Simulation summary

r²SCAN gives Cd substituting for Ag in AgAl3As2Te2 in P-4m2 (1 in 4) an energy of substitution of 0.74 eV.